Crystal & Space group & System & Functional & Result \\
\hline
Co1 Fe1 Ni2 & Fm3̄m, cubic & - & r2SCAN+rVV10 & energy of formation 0.1 eV/atom \\
InGaTe2 & I222 & +1% uniaxial strain along [100] & PBE & calculated band gap 0.0 eV \\
Hf2 Nb1 O8 Ti1 & C2/m, monoclinic & - & BLYP & calculated band gap 0.0 eV \\
S8 Ta1 W3 & Pmm2, orthorhombic & +2% biaxial strain in the (010) plane, other dimensions held & PBE+D3(BJ) & density of states within about 0.4 eV of the Fermi level 0.212 states/eV per atom; energy relative to the unstrained cell 12.11 meV/atom; mean in-plane stress, positive in tension 5.396 GPa \\